Relaxed structures from a DFT study of ZrCl4 adsorbed on α-quartz SiO2(0001) with 9.7 F per nm²

They can include metastable forms and reference structures, such as a clean host or a free molecule. Learned potentials proposed many of the starting structures, and made any amorphous part.

A slab (Cl4F14H14O70Si35Zr), relaxed in r2SCAN+rVV10 with the first 56 atoms held:
138
Lattice="12.8783 0 0 -6.4392 11.153 0 0 0 31" pbc="T T F"
O 4.898 0.035 5
H 0.004 0.703 5.009
O 0.299 1.628 5
H 8.283 2.296 5.009
O 8.578 3.221 5
H 3.683 3.89 5.009
O 3.978 4.815 5
H -0.916 5.483 5.009
O -0.621 6.408 5
H 7.363 7.076 5.009
O 7.658 8.001 5
H 2.764 8.669 5.009
O 3.058 9.595 5
H -1.836 10.263 5.009
H 6.634 0.006 5.192
H 2.035 1.599 5.192
H 10.314 3.192 5.192
H 5.714 4.786 5.192
H 1.115 6.379 5.192
H -3.485 7.972 5.192
H 4.794 9.565 5.192
O 7.541 0.274 5.441
O 2.942 1.867 5.441
O -1.658 3.46 5.441
O 6.621 5.053 5.441
O 2.022 6.647 5.441
O -2.578 8.24 5.441
O 5.701 9.833 5.441
Si 4.106 0.968 6.098
Si -0.493 2.562 6.098
Si 7.786 4.155 6.098
Si 3.187 5.748 6.098
Si -1.413 7.341 6.098
Si 6.866 8.935 6.098
Si 2.267 10.528 6.098
O 9.677 0.513 6.697
O 5.077 2.107 6.697
O 0.478 3.7 6.697
O 8.757 5.293 6.697
O 4.157 6.887 6.697
O -0.442 8.48 6.697
O -5.042 10.073 6.697
O -0.869 1.538 7.291
O 7.41 3.131 7.291
O 2.81 4.724 7.291
O -1.789 6.317 7.291
O 6.49 7.911 7.291
O 1.891 9.504 7.291
O -2.709 11.097 7.291
Si 10.744 0.739 7.89
Si 6.144 2.333 7.89
Si 1.545 3.926 7.89
Si -3.054 5.519 7.89
Si 5.224 7.113 7.89
Si 0.625 8.706 7.89
Si -3.974 10.299 7.89
O 6.644 0.923 8.489
O 2.038 2.514 8.489
O 10.32 4.107 8.489
O 5.721 5.702 8.492
O 1.119 7.295 8.49
O -3.483 8.888 8.496
O 4.796 10.478 8.487
O 10.051 1.576 9.088
O 5.446 3.169 9.086
O 0.847 4.764 9.086
O 9.13 6.35 9.088
O 4.519 7.947 9.083
O -0.071 9.545 9.086
O -4.672 11.137 9.084
Si 1.715 1.479 9.687
Si 10 3.072 9.69
Si 5.397 4.665 9.689
Si 0.795 6.259 9.689
Si -3.813 7.844 9.686
Si 4.463 9.441 9.682
Si -0.116 11.04 9.688
O 4.857 0.158 10.304
O 0.254 1.741 10.314
O 8.535 3.334 10.309
O 3.932 4.932 10.306
O -0.672 6.531 10.304
O 7.585 8.081 10.281
O 3 9.703 10.301
O 7.41 0.083 10.867
O 2.81 1.678 10.86
O -1.786 3.269 10.865
O 6.488 4.854 10.866
O 1.887 6.454 10.865
O -2.734 8.041 10.876
O 5.555 9.632 10.859
Si 4.122 0.986 11.482
Si -0.483 2.564 11.498
Si 7.796 4.152 11.494
Si 3.197 5.753 11.491
Si -1.414 7.344 11.49
Si 6.861 8.914 11.462
Si 2.274 10.524 11.493
O -5.001 10.043 12.016
O 9.703 0.49 12.097
O 5.09 2.113 12.101
O 0.497 3.693 12.105
O 8.769 5.289 12.099
O 4.178 6.886 12.092
O -0.448 8.487 12.096
O -0.871 1.558 12.696
O 7.414 3.145 12.694
O 2.815 4.749 12.691
O -1.792 6.338 12.691
O 6.492 7.941 12.692
O 1.882 9.515 12.688
O -2.709 11.124 12.68
Si 0.674 8.626 13.246
Si -3.919 10.223 13.181
Si 10.806 0.664 13.261
Si 6.207 2.257 13.257
Si 1.618 3.846 13.253
Si -2.993 5.44 13.252
Si 5.289 7.04 13.251
F 2.205 2.437 13.638
F 1.233 7.209 13.635
F 6.765 0.842 13.653
F 10.455 4.03 13.652
F 5.863 5.633 13.651
F -3.378 8.853 13.711
F 4.95 10.416 13.679
F -4.681 10.919 14.388
F 10.139 1.302 14.519
F 5.578 2.898 14.533
F 0.994 4.473 14.538
F 9.253 6.079 14.527
F 4.646 7.672 14.524
F 0.047 9.256 14.529
Cl 0.174 1.56 16.257
Cl 3.964 0.263 16.356
Cl 7.398 8.86 16.489
Zr -4.737 11.046 16.883
Cl 1.697 0.047 19.195

A slab (Cl4F14H14O70Si35Zr), relaxed in r2SCAN+rVV10 with the first 56 atoms held:
138
Lattice="12.8783 0 0 -6.4392 11.153 0 0 0 31" pbc="T T F"
O 4.898 0.035 5
H 0.004 0.703 5.009
O 0.299 1.628 5
H 8.283 2.296 5.009
O 8.578 3.221 5
H 3.683 3.89 5.009
O 3.978 4.815 5
H -0.916 5.483 5.009
O -0.621 6.408 5
H 7.363 7.076 5.009
O 7.658 8.001 5
H 2.764 8.669 5.009
O 3.058 9.595 5
H -1.836 10.263 5.009
H 6.634 0.006 5.192
H 2.035 1.599 5.192
H 10.314 3.192 5.192
H 5.714 4.786 5.192
H 1.115 6.379 5.192
H -3.485 7.972 5.192
H 4.794 9.565 5.192
O 7.541 0.274 5.441
O 2.942 1.867 5.441
O -1.658 3.46 5.441
O 6.621 5.053 5.441
O 2.022 6.647 5.441
O -2.578 8.24 5.441
O 5.701 9.833 5.441
Si 4.106 0.968 6.098
Si -0.493 2.562 6.098
Si 7.786 4.155 6.098
Si 3.187 5.748 6.098
Si -1.413 7.341 6.098
Si 6.866 8.935 6.098
Si 2.267 10.528 6.098
O 9.677 0.513 6.697
O 5.077 2.107 6.697
O 0.478 3.7 6.697
O 8.757 5.293 6.697
O 4.157 6.887 6.697
O -0.442 8.48 6.697
O -5.042 10.073 6.697
O -0.869 1.538 7.291
O 7.41 3.131 7.291
O 2.81 4.724 7.291
O -1.789 6.317 7.291
O 6.49 7.911 7.291
O 1.891 9.504 7.291
O -2.709 11.097 7.291
Si 10.744 0.739 7.89
Si 6.144 2.333 7.89
Si 1.545 3.926 7.89
Si -3.054 5.519 7.89
Si 5.224 7.113 7.89
Si 0.625 8.706 7.89
Si -3.974 10.299 7.89
O 6.645 0.922 8.488
O 2.038 2.514 8.489
O 10.32 4.106 8.489
O 5.72 5.702 8.492
O 1.119 7.294 8.49
O -3.483 8.887 8.496
O 4.797 10.478 8.487
O 10.05 1.575 9.088
O 5.446 3.168 9.086
O 0.846 4.763 9.086
O 9.13 6.35 9.088
O 4.52 7.947 9.083
O -0.071 9.544 9.087
O -4.673 11.137 9.085
Si 1.713 1.479 9.687
Si 9.998 3.072 9.689
Si 5.395 4.664 9.689
Si 0.794 6.259 9.688
Si -3.813 7.844 9.686
Si 4.464 9.442 9.682
Si -0.116 11.04 9.687
O 4.856 0.158 10.3
O 0.252 1.741 10.312
O 8.533 3.335 10.308
O 3.928 4.928 10.303
O -0.673 6.531 10.302
O 7.585 8.082 10.282
O 3 9.705 10.3
O 7.409 0.083 10.867
O 2.808 1.677 10.861
O -1.788 3.269 10.865
O 6.485 4.854 10.867
O 1.885 6.452 10.865
O -2.734 8.042 10.876
O 5.556 9.633 10.86
Si 4.122 0.985 11.479
Si -0.484 2.564 11.496
Si 7.794 4.153 11.493
Si 3.195 5.751 11.489
Si -1.414 7.344 11.489
Si 6.861 8.914 11.463
Si 2.274 10.524 11.493
O -5.001 10.042 12.019
O 9.703 0.492 12.097
O 5.091 2.113 12.098
O 0.498 3.692 12.102
O 8.768 5.289 12.097
O 4.179 6.883 12.085
O -0.447 8.485 12.094
O -0.872 1.561 12.696
O 7.413 3.147 12.694
O 2.814 4.748 12.693
O -1.792 6.338 12.691
O 6.489 7.941 12.692
O 1.883 9.516 12.688
O -2.705 11.122 12.678
Si 5.284 7.042 13.249
Si 0.675 8.625 13.245
Si -3.914 10.219 13.18
Si 10.806 0.664 13.26
Si 6.207 2.255 13.254
Si 1.618 3.843 13.251
Si -2.994 5.44 13.25
F 6.766 0.839 13.648
F 2.203 2.433 13.635
F 10.454 4.03 13.649
F 1.234 7.208 13.635
F 5.858 5.636 13.657
F -3.371 8.847 13.703
F 4.951 10.417 13.677
F -4.665 10.916 14.394
F 10.14 1.301 14.519
F 5.574 2.89 14.531
F 0.992 4.465 14.538
F 9.253 6.077 14.527
F 4.63 7.676 14.516
F 0.047 9.254 14.528
Cl 0.18 1.492 16.31
Cl 7.301 8.767 16.375
Cl 3.929 0.085 16.456
Zr -4.795 10.91 16.901
Cl -4.871 10.938 19.216

A slab (Cl4F14H14O70Si35Zr), relaxed in r2SCAN+rVV10 with the first 56 atoms held:
138
Lattice="12.8783 0 0 -6.4392 11.153 0 0 0 31" pbc="T T F"
O 4.898 0.035 5
H 0.004 0.703 5.009
O 0.299 1.628 5
H 8.283 2.296 5.009
O 8.578 3.221 5
H 3.683 3.89 5.009
O 3.978 4.815 5
H -0.916 5.483 5.009
O -0.621 6.408 5
H 7.363 7.076 5.009
O 7.658 8.001 5
H 2.764 8.669 5.009
O 3.058 9.595 5
H -1.836 10.263 5.009
H 6.634 0.006 5.192
H 2.035 1.599 5.192
H 10.314 3.192 5.192
H 5.714 4.786 5.192
H 1.115 6.379 5.192
H -3.485 7.972 5.192
H 4.794 9.565 5.192
O 7.541 0.274 5.441
O 2.942 1.867 5.441
O -1.658 3.46 5.441
O 6.621 5.053 5.441
O 2.022 6.647 5.441
O -2.578 8.24 5.441
O 5.701 9.833 5.441
Si 4.106 0.968 6.098
Si -0.493 2.562 6.098
Si 7.786 4.155 6.098
Si 3.187 5.748 6.098
Si -1.413 7.341 6.098
Si 6.866 8.935 6.098
Si 2.267 10.528 6.098
O 9.677 0.513 6.697
O 5.077 2.107 6.697
O 0.478 3.7 6.697
O 8.757 5.293 6.697
O 4.157 6.887 6.697
O -0.442 8.48 6.697
O -5.042 10.073 6.697
O -0.869 1.538 7.291
O 7.41 3.131 7.291
O 2.81 4.724 7.291
O -1.789 6.317 7.291
O 6.49 7.911 7.291
O 1.891 9.504 7.291
O -2.709 11.097 7.291
Si 10.744 0.739 7.89
Si 6.144 2.333 7.89
Si 1.545 3.926 7.89
Si -3.054 5.519 7.89
Si 5.224 7.113 7.89
Si 0.625 8.706 7.89
Si -3.974 10.299 7.89
O 6.631 0.921 8.494
O 2.042 2.517 8.495
O 10.335 4.107 8.48
O 5.712 5.702 8.497
O 1.12 7.295 8.488
O -3.482 8.885 8.491
O 4.798 10.479 8.489
O 10.047 1.576 9.085
O 5.445 3.17 9.086
O 0.846 4.765 9.085
O 9.13 6.348 9.089
O 4.518 7.949 9.082
O -0.072 9.544 9.088
O -4.665 11.136 9.087
Si 1.717 1.477 9.689
Si 10.003 3.074 9.677
Si 5.392 4.663 9.694
Si 0.795 6.26 9.687
Si -3.81 7.845 9.684
Si 4.468 9.443 9.684
Si -0.126 11.038 9.695
O 4.852 0.148 10.328
O 0.243 1.725 10.293
O 8.536 3.355 10.276
O 3.93 4.921 10.325
O -0.669 6.53 10.305
O 7.592 8.089 10.283
O 3.006 9.71 10.306
O 7.41 0.088 10.865
O 2.801 1.675 10.875
O -1.791 3.26 10.862
O 6.487 4.856 10.867
O 1.888 6.459 10.861
O -2.727 8.041 10.869
O 5.56 9.63 10.86
Si 4.108 0.973 11.505
Si -0.483 2.55 11.479
Si 7.803 4.154 11.475
Si 3.192 5.758 11.497
Si -1.411 7.346 11.489
Si 6.87 8.919 11.469
Si 2.275 10.534 11.492
O -5.007 10.048 12.036
O 9.697 0.506 12.1
O 5.08 2.107 12.119
O 0.515 3.674 12.062
O 8.773 5.284 12.095
O 4.174 6.89 12.096
O -0.442 8.486 12.095
O -0.86 1.553 12.689
O 7.439 3.115 12.652
O 2.789 4.774 12.711
O -1.787 6.336 12.689
O 6.498 7.929 12.686
O 1.882 9.53 12.691
O -2.734 11.134 12.712
Si 10.819 0.653 13.248
Si 6.23 2.248 13.239
Si -2.985 5.431 13.243
Si 5.297 7.028 13.244
Si 0.676 8.637 13.246
Si -3.943 10.223 13.231
Si 1.565 3.904 13.259
F 6.776 0.83 13.645
F 10.467 4.02 13.634
F 5.866 5.614 13.63
F 1.247 7.227 13.644
F 4.949 10.393 13.64
F -3.369 8.831 13.68
F 2.143 2.527 13.775
F 10.192 1.278 14.534
F 5.655 2.924 14.523
F 0.826 4.583 14.455
F 9.263 6.053 14.529
F 4.674 7.65 14.534
F 0.043 9.266 14.528
F -4.676 10.857 14.458
Cl 4.212 0.605 16.234
Cl 3.438 4.382 16.314
Cl 0.555 1.874 16.611
Zr 2.803 2.269 17.066
Cl 3.044 2.268 19.37

A slab (Cl4F14H14O70Si35Zr), relaxed in r2SCAN+rVV10 with the first 56 atoms held:
138
Lattice="12.8783 0 0 -6.4392 11.153 0 0 0 31" pbc="T T F"
O 4.898 0.035 5
H 0.004 0.703 5.009
O 0.299 1.628 5
H 8.283 2.296 5.009
O 8.578 3.221 5
H 3.683 3.89 5.009
O 3.978 4.815 5
H -0.916 5.483 5.009
O -0.621 6.408 5
H 7.363 7.076 5.009
O 7.658 8.001 5
H 2.764 8.669 5.009
O 3.058 9.595 5
H -1.836 10.263 5.009
H 6.634 0.006 5.192
H 2.035 1.599 5.192
H 10.314 3.192 5.192
H 5.714 4.786 5.192
H 1.115 6.379 5.192
H -3.485 7.972 5.192
H 4.794 9.565 5.192
O 7.541 0.274 5.441
O 2.942 1.867 5.441
O -1.658 3.46 5.441
O 6.621 5.053 5.441
O 2.022 6.647 5.441
O -2.578 8.24 5.441
O 5.701 9.833 5.441
Si 4.106 0.968 6.098
Si -0.493 2.562 6.098
Si 7.786 4.155 6.098
Si 3.187 5.748 6.098
Si -1.413 7.341 6.098
Si 6.866 8.935 6.098
Si 2.267 10.528 6.098
O 9.677 0.513 6.697
O 5.077 2.107 6.697
O 0.478 3.7 6.697
O 8.757 5.293 6.697
O 4.157 6.887 6.697
O -0.442 8.48 6.697
O -5.042 10.073 6.697
O -0.869 1.538 7.291
O 7.41 3.131 7.291
O 2.81 4.724 7.291
O -1.789 6.317 7.291
O 6.49 7.911 7.291
O 1.891 9.504 7.291
O -2.709 11.097 7.291
Si 10.744 0.739 7.89
Si 6.144 2.333 7.89
Si 1.545 3.926 7.89
Si -3.054 5.519 7.89
Si 5.224 7.113 7.89
Si 0.625 8.706 7.89
Si -3.974 10.299 7.89
O 6.64 0.921 8.49
O 2.042 2.515 8.492
O 10.319 4.107 8.49
O 5.715 5.702 8.496
O 1.116 7.292 8.487
O -3.474 8.888 8.489
O 4.798 10.48 8.489
O 10.045 1.577 9.086
O 5.449 3.164 9.088
O 0.84 4.76 9.083
O 9.128 6.358 9.086
O 4.526 7.951 9.085
O -0.068 9.543 9.088
O -4.672 11.135 9.086
Si 1.717 1.478 9.689
Si 9.993 3.072 9.689
Si 5.386 4.658 9.685
Si 0.784 6.255 9.682
Si -3.796 7.853 9.688
Si 4.474 9.445 9.687
Si -0.12 11.039 9.69
O 4.855 0.148 10.309
O 0.251 1.743 10.304
O 8.527 3.344 10.304
O 3.906 4.896 10.281
O -0.68 6.517 10.301
O 7.616 8.124 10.303
O 3.013 9.708 10.313
O 7.412 0.083 10.865
O 2.807 1.667 10.867
O -1.794 3.265 10.865
O 6.465 4.855 10.875
O 1.876 6.446 10.859
O -2.709 8.049 10.867
O 5.569 9.644 10.86
Si 4.115 0.965 11.494
Si -0.483 2.565 11.49
Si 7.785 4.157 11.489
Si 3.181 5.727 11.463
Si -1.405 7.337 11.493
Si 6.882 8.951 11.481
Si 2.276 10.53 11.498
O 4.197 6.855 12.018
O 9.696 0.505 12.105
O 5.088 2.102 12.099
O 0.498 3.697 12.09
O 8.751 5.299 12.095
O -0.417 8.457 12.098
O -5.028 10.079 12.1
O -0.865 1.561 12.691
O 7.406 3.151 12.691
O 2.811 4.752 12.69
O -1.797 6.328 12.688
O 6.491 7.936 12.679
O 1.889 9.524 12.696
O -2.705 11.111 12.693
Si 1.607 3.853 13.25
Si -3.005 5.438 13.245
Si 5.282 7.033 13.181
Si 10.818 0.657 13.252
Si 6.205 2.252 13.251
Si 0.688 8.629 13.26
Si -3.912 10.222 13.256
F 6.776 0.843 13.65
F 10.432 4.021 13.634
F 4.965 10.4 13.636
F 2.181 2.446 13.652
F 5.825 5.662 13.706
F 1.27 7.228 13.676
F -3.354 8.805 13.65
F 4.523 7.729 14.391
F 10.194 1.281 14.539
F 5.574 2.89 14.529
F 0.961 4.486 14.521
F 9.247 6.067 14.529
F 0.023 9.267 14.52
F -4.541 10.86 14.533
Cl 2.944 9.494 16.286
Cl 3.674 5.628 16.439
Cl 6.714 8.14 16.392
Zr 4.443 7.793 16.89
Cl 4.415 7.886 19.204
